Simulation summary

Crystal & Space group & System & Method & Remark & Electron affinity [eV] \\
\hline
Zr$_{7}$Cs$_{3}$BCl$_{20}$ & R$\bar{3}$c, no. 167 & (10$\bar{1}$1) facet, top layer Cl, then 2 Cl (out of ZrCl$_{3}$), ZrCl$_{2}$ (out of ZrCl$_{4}$), ZrCl$_{2}$ (out of ZrCl$_{3}$) and Cl, from the bulk band edges & HSE06 hybrid DFT & - & 3.62 \\
NdFe3(BO3)4 & R32 & (11-23) surface, ending in 2 O over B, half a plane of Fe, O, half a plane of O, Fe, half a plane of B, O, half a plane of O and O, from the bulk band edges & r2SCAN+U & 4f levels left out & 4.44 \\
BeSiSb2 & I-42d & (110) surface, ending in Sb over BeSi, from the bulk band edges & HSE06 hybrid DFT & - & 4.05 \\
ZnFe$_{2}$Se$_{4}$O$_{12}$ & Pc, no. 7 & (010) facet, top layer 2 O, then Se, from the bulk band edges & HSE06 hybrid DFT & - & 4.69 \\